Simulation summary

* pristine Ru(0001), Zr atom (bonded to 3 N and 5 C) of intact adsorbed ZrCp(NMe2)3, coverage = 0.99/nm2: PBEsol ΔSCF on r2SCAN+rVV10 geometries (remark: not checked against measurements; less sure for a transition metal in a compound) core-level Zr 3d5/2 binding-energy shift (relative to Zr bonded to 3 N and 5 C in gaseous ZrCp(NMe2)3, after adding the adsorbate-free surface's work function) 0.24 eV
* amorphous InGaZnO4 with 6.9 OH per nm², Zr atom (in Cl2HOZr; bonded to O and 2 Cl, and to 2 O of the surface) of the adsorbed product of the step O-ZrCl3* + H2O → O-ZrCl2(OH)* + HCl (earlier: ZrCl4 binds at O-H and loses Cl as HCl), coverage 0.86 per nm²: r2SCAN ΔSCF on r2SCAN+rVV10 geometries (remark: not checked against measurements; one small patch, and a learned potential made the glass; the surface is metastable, as it has a lower form; the product may have lower forms; less sure for a transition metal in a compound) E$_{B}$(Zr 3d5/2) − E$_{B}$(Zr 3d5/2 of Zr bonded to 4 Cl in gas-phase ZrCl$_{4}$) -3.06 eV, initial-state term of ΔE$_{B}$(Zr 3d5/2) relative to Zr attached to 4 Cl in ZrCl$_{4}$ gas -2.12 eV, screening term in ΔE$_{B}$(Zr 3d5/2) relative to Zr bound to 4 Cl in ZrCl$_{4}$(g) -0.94 eV
* hydroxylated monoclinic ZrO$_{2}$ ($\bar{1}$11) facet with 4.5 μ-OH groups per nm², Zr atom (in C9H17N2O3Zr; bonded to 2 N and 3 C, and to 2 O of the surface) of the adsorbed product of the step O-Zr(C5H5)(NMe2)2* + O3 → O-Zr(NMe2)2(C5H5O3)* (earlier: ZrCp(NMe2)3 binds at O-H and loses NMe2 as HNMe2), coverage = 0.75/nm2: HSE06 ΔSCF on r2SCAN+rVV10 geometries (remark: its lab check passed, but had no case like this; the product may have lower forms; less sure for a transition metal in a compound) Zr 3d5/2 binding energy shift relative to the substrate peak -0.83 eV
* clean NiAl(110), Zr atom (bonded to 4 Cl, and to Ni of the surface) of intact adsorbed ZrCl4, coverage = 1.08/nm2: PBEsol ΔSCF on r2SCAN+rVV10 geometries (remark: not checked against measurements; less sure for a transition metal in a compound) Zr 3d5/2 BE shift from Zr with 4 bonded Cl neighbors in ZrCl$_{4}$ vapor (WF of the adsorbate-free surface added) -3.74 eV
* amorphous SiO$_{2}$ surface at a coverage of 4.1 Si-CH$_{3}$ groups per nm², Zr atom (bonded to 4 Cl, and to 2 O of the surface) of intact adsorbed ZrCl4, coverage = 0.69/nm2: PBEsol ΔSCF on r2SCAN+rVV10 geometries (remark: not checked against measurements; one small patch, and a learned potential made the glass; at best metastable, as a reacted form is lower; less sure for a transition metal in a compound) E$_{B}$(Zr 3d5/2) − E$_{B}$(Zr 3d5/2 of Zr bonded to 4 Cl in gas-phase ZrCl$_{4}$) -2.02 eV
* hydroxyl-terminated α-Al$_{2}$O$_{3}$(0001) at a bridging OH coverage of 15.3 nm⁻², Zr atom (in Cl2Zr; bonded to 2 Cl, and to 4 O of the surface) of the adsorbed product of the step O-H* + O-ZrCl3* → (O)2ZrCl2* + HCl (earlier: ZrCl4 binds at O-H and loses Cl as HCl), coverage = 0.73/nm2: r2SCAN ΔSCF on r2SCAN+rVV10 geometries (remark: not checked against measurements; the product may have lower forms; less sure for a transition metal in a compound) E$_{B}$(Zr 3d5/2) − E$_{B}$(Zr 3d5/2 of Zr bonded to 4 Cl in gas-phase ZrCl$_{4}$) -3.59 eV, initial-state term of ΔE$_{B}$(Zr 3d5/2) relative to Zr attached to 4 Cl in ZrCl$_{4}$ gas -2.79 eV, screening term in ΔE$_{B}$(Zr 3d5/2) relative to Zr bound to 4 Cl in ZrCl$_{4}$(g) -0.80 eV
* Si(100)-(2×1) with one OH and one H coadsorbed on each dimer in a non-alternating arrangement along the row, Zr atom (bonded to 4 N, and to O of the surface) of intact adsorbed Zr(NMe2)4, coverage = 0.85/nm2: PBEsol ΔSCF on r2SCAN+rVV10 geometries (remark: not checked against measurements; at best metastable, as a reacted form is lower; less sure for a transition metal in a compound) core-level Zr 3d5/2 binding-energy shift (relative to Zr bonded to 4 N in gaseous Zr(NMe2)4) -0.51 eV